First-principles data

With r²SCAN+rVV10//rev-vdW-DF2, we obtain for the Langmuir–Hinshelwood step Al(CH3)(a) + H(a) → Al(a) + CH4(a) on the (0001) face of Ru (remark: the same calculation in rev-vdW-DF2 missed its lab check) an activation barrier from the separately adsorbed reactants of 1.84 eV.